First-principles data

crystal	case	theory	remark	average Ga-As back-bond ICOHP before surface modification (bonds that stay intact, surface Ga that receives 1 added Cl) [eV]	back-bond strength as mean ICOHP after modification, intact Ga–As bonds of surface Ga bonded to 1 added Cl [eV]
HCl-adsorbed GaAs(110) (surface density 6.7 HCl nm⁻², no preadsorbed species)	A = 1.35 nm² per surface cell	r²SCAN+rVV10	a rebuilt layer, which a real surface needn't reach; from a provisional projection	-5.17	-5.00